Calculated properties

We ran DFT (PBEsol) on Ru2Ga in P6_3/mmc and found that its formation energy is 0.06 eV/atom. We ran PW91 on Fe2CoNi in P4/mmm (biaxial ε∥ = +1%, (001) plane) (remark: doubtful) and found that its volume is 11.4 Å³/atom. When CsLuSn2O6 in Amm2 (at 1.5 GPa) is calculated with AM05, the theoretical smallest direct gap is 1.141 eV. We ran DFT (PBEsol) on HfZrCN in P2/m (P2/m ordering, 25% unlike pairs) and found that its volume is 12.1 Å³/atom. When SrNi2O4 in Pnma is calculated with PBE+U, the lattice constant a is 9.346 Å, the lattice constant b is 3.082 Å and the lattice constant c is 10.79 Å. We ran DFT (PBE) on Pt4CuAl10 in I4/mmm and found that its formation energy is -0.75 eV/atom. We ran WC on Pt2CoNi2Al5 in C2/m ([010] axis strained uniaxially by -0.8%) and found that its density of states within about 0.2 eV of the Fermi level is 0.424 states/eV per atom. We ran GFN1-xTB (tight binding) on WMo3S6Se2 in Pmm2 (+2.4% shear strain between [100] and [001]) (remark: doubtful: it relaxed to a cell whose proportions differ from the given one's by over 8%) and found that its energy relative to the unstrained cell is 1.963 meV/atom and its shear stress is 1.450 GPa. We ran DFT (PBEsol) on ordered PbZr0.5Ti0.5O3 in P4/mmm and found that its volume is 13.1 Å³/atom. We ran DFT (PBEsol) on Mg4Ir10CoNiB4 in P4/m (biaxial ε∥ = -2.4%, (001) plane) and found that its lattice constant a is 9.091 Å, its lattice constant c is 2.938 Å, its density is 14.91 g/cm³, its mean distance to the nearest neighbour is 2.257 Å, its shortest distance from Co to its first shell of neighbours is 2.508 Å and its longest distance from Co to its first shell of neighbours is 2.508 Å. We ran PET-MAD-S 1.6 (machine-learned potential) on ordered Sr0.5Ca0.5F2 in P4/mmm and found that its formation energy is -4.26 eV/atom. We ran DFT-LDA on GaAlN2 in P3m1 (+4.5% shear strain between [11-20] and [1-100]) and found that its mean distance to the nearest neighbour is 1.893 Å, its shortest distance from Al to its first shell of neighbours is 1.885 Å and its longest distance from Al to its first shell of neighbours is 1.903 Å.